optB88-vdW predicts that a neutral Si vacancy in Ti3Ni4Ge2Si2 (C2/m) (33-atom cell, from the pure elements) (remark: doubtful: it includes the strain energy of another functional's geometry) has a formation energy of 2.7 eV.